Within DFT-r2SCAN, NiAuGe2 (P-3m1, trigonal) is found to have a magnetic moment of 0.00 μB/atom.

Within r²SCAN+rVV10, low-temperature germanium(IV) sulfide (Fdd2, orthorhombic) is found to have a magnetic moment of 0.00 μB/atom.